DFT results

- reaction Ru(EtCp)(dmpd)* → Ru(dmpd)* + (EtCp)* on Ru(0001) precovered with 0.6 (EtCp) per nm², 1.59 nm² cell, dmpd: 2,4-dimethylpentadienyl: r2SCAN+rVV10//rev-vdW-DF2 (remark: the same calculation in rev-vdW-DF2 missed its lab check on clean surfaces' barriers; DFT didn't follow the whole path; the saddle is mainly another motion than the bond's breaking) activation barrier from the adsorbed reactant 1.10 eV